Simulation summary

At the WC level, the (0001) facet of Mg<sub>3</sub>BN<sub>3</sub> (magnesium boron nitride) (space group P6<sub>3</sub>/m) (4.5 Å thick film) shows an electron affinity of 2.9 eV. According to vdW-DF-C09, the (100) facet of GeOSc (space group P4/nmm) (7.4 Å thick film) has a WF of 3.8 eV.